Calculated properties

Within optB86b-vdW, the (101) surface of CuSn4 [P4/nbm] (8.6 Å film) (remark: doubtful: it includes the strain energy of another functional's geometry) is found to have a surface energy of 0.6 J m⁻².

The (10-10) surface of ZrLiSe₂ [P-3m1] (film thickness 9.6 Å) was studied in DFT-HSE06, where its work function Φ equals 4.5 eV.